First-principles data

NiAl3 (space group R-3m, rhombohedral), -0.75% equibiaxial strain in (0001)
functional: CHGNet 0.3.0 (machine-learned potential)
strain energy per atom: 0.530 meV per atom
average in-plane stress (tensile positive): -0.869 GPa